{"compound": "Fr2HgPdCl6", "space_group": "I4/mmm, tetragonal", "method": "r2SCAN+rVV10", "average partial charge on francium by Bader partitioning [e]": 0.89, "average partial charge on mercury by Bader partitioning [e]": 0.86, "average partial charge on palladium by Bader partitioning [e]": 0.72, "average partial charge on chlorine by Bader partitioning [e]": -0.56}
{"compound": "YbCoGe2", "space_group": "Cmcm, orthorhombic", "method": "r²SCAN", "Fermi-level DOS including spin-orbit effects [per eV per atom]": 1.45}